First-principles data

crystal; symmetry; system; theory; remark; specific surface energy [J m-2]
SrAg2SbAs(100); #129; 11.5 Å thick film; HISS; doubtful: it includes the strain energy of another functional's geometry; 0.64
Cd2ZnSeTe2; Cm; (010) surface, 8.8 Å film; r²SCAN-L; doubtful: it includes the strain energy of another functional's geometry; 0.27
Mg3MoN3(001); #63; 6.7 Å thick film; PET-OMAD-S (machine-learned potential); -; 0.91
Co8Au(001); #139; 7.1 Å thick film; GGA-PBEsol; -; 2.65
ZnBi2F8; C2/m; (010) surface, 3.7 Å film; HSE; -; 0.33
LaAgPb(11-20); #186; 7.3 Å thick film; GGA-PBEsol; -; 1.07
Cs2GeI4; I4/mmm; (100) surface, 11.6 Å film; HSE; -; 0.10
Mn2Pd3(001); #139; 15.5 Å thick film; GGA-PBEsol; not the ground state; 1.63
RbAgO2(100); #63; 7.0 Å thick film; r²SCAN; -; 0.23
Sr2Ni2As2N; C2/m; (010) surface, 5.9 Å film; PET-OMat-S (machine-learned potential); -; 0.87
Hf2Te(100); #12; 7.5 Å thick film; GGA-PBEsol; -; 0.96
CoPdNi5(11-20); #160; 5.0 Å thick film; GGA-PBEsol; -; 2.44
Ag3BrI2; Imm2; (010) surface, 20.2 Å film; r²SCAN+SOC; doubtful: it includes the strain energy of another functional's geometry; 0.09
SnS(100); #87; 11.1 Å thick film; r²SCAN+rVV10; -; 0.17
Hf3TiBi2P2(11-20); #156; 7.5 Å thick film; PET-OMAD-S (machine-learned potential); -; 1.51
Ti5AlPb2(101); #140; 6.9 Å thick film; HISS; doubtful: it includes the strain energy of another functional's geometry; 1.65
Ca2Ga3Al(010); #8; 4.5 Å thick film; GGA-PBEsol; -; 1.00
Ag3Zn2F8(010); #12; 9.6 Å thick film; HSE; doubtful: it includes the strain energy of another functional's geometry; 0.23
V5Mn6Ge(010); #65; 12.0 Å thick film; PET-OMat-S (machine-learned potential); -; 3.02
ZrTiPd(001); #129; 10.5 Å thick film; LDA; doubtful: it includes the strain energy of another functional's geometry; 2.52
NbIrIn(10-10); #189; 20.0 Å thick film; r²SCAN+D3(BJ)+SOC; doubtful: it includes the strain energy of another functional's geometry; 2.50
Np2NSb(11-20); #166; 10.0 Å thick film; GGA-PBEsol; -; 1.27
MgScRhPd(110); #216; 4.5 Å thick film; HISS; doubtful: it includes the strain energy of another functional's geometry; 1.41
InAlBP3(11-20); #156; 5.6 Å thick film; PET-OMAD-S (machine-learned potential); -; 0.47
BaSbAs; P21/m; (010) surface, 4.3 Å film; r²SCAN; -; 0.47
MgCu2O3; Pmmn; (010) surface, 9.3 Å film; LDA+U; doubtful: it includes the strain energy of another functional's geometry; 1.75
ZnO(110); #108; 9.0 Å thick film; r²SCAN+rVV10; doubtful: it includes the strain energy of another functional's geometry; 1.20
In3Ga2P2As3; Cm; (010) surface, 6.2 Å film; LDA; doubtful: it includes the strain energy of another functional's geometry; 0.81
Ti6N2O(10-10); #162; 4.5 Å thick film; GGA-PBEsol; -; 2.78
Ti5Co3Al2(110); #123; 4.0 Å thick film; GGA-PBEsol; -; 1.91
LaTa2Fe3(101); #123; 11.6 Å thick film; HSE; doubtful: it includes the strain energy of another functional's geometry; 2.49
CoPt2; I4/mmm; (100) surface, 4.0 Å film; HSE; doubtful: it includes the strain energy of another functional's geometry; 1.99